Calculated properties

## single O atom inserted into amorphous W$_{64}$B$_{20}$N$_{16}$, averaged over cells
r2SCAN on a learned potential's geometries results
remark: a learned potential made the glass; too high, as those sites weren't relaxed in DFT
median relative site energy vs. the most stable site, other sites only: 2.44 eV